First-principles data

Formula & Symmetry & Case & Functional & Lowest optical-branch frequency at the BZ center (negative for an imaginary mode) [1/cm] \\
\hline
Be2Hf & P6/mmm & +2.25% uniaxial strain along [11-20] & DFT-PBEsol & 365.5 \\